HSE12 run on CaCdP [C2/m] finished: median energy of the optical transitions = 4.218 eV
revTPSS run on SrCaTi2O6 [P4/mmm], superlattice with 2/2 periodicity finished: median energy of the optical transitions = 5.781 eV
r²SCANh run on InS (indium monosulfide) [Pnnm] finished: median energy of the optical transitions = 5.276 eV
HSE06 run on LaLuK2F8 [P4/mmm], superlattice with 2/2 periodicity finished: median energy of the optical transitions = 15.12 eV